{"formula": "a single In adatom at a B step (with a triangular microfacet) of Ru(0001)", "xc": "GGA-PBEsol", "distance to the nearest Ru atom at the step's foot [angstrom]": 2.78, "net Bader charge at the bottom of the step [e]": 0.33, "Hirshfeld local magnetic moment magnitude at the bottom of the step [Bohr magnetons]": 0.00}
{"formula": "aluminum substituted on an Mo site at the coincidence interface of tetragonal MoSi₂(110) with TiN(001)", "case": "one solute per 1.06 nm² of interface, lattice-matched at 6:12 surface cells with a 1.7° twist, mismatch strain of 2.7% and -3.8% taken up by TiN", "xc": "RPBE", "remark": "the same calculation in r2SCAN missed its lab check; an idealized interface, with no sites tried inside the TiN; a lower, rearranged form isn't counted", "change in Griffith work of interfacial separation per solute atom (Rice-Wang, negative if embrittling), solute on the TiN fracture surface [eV]": 1.28}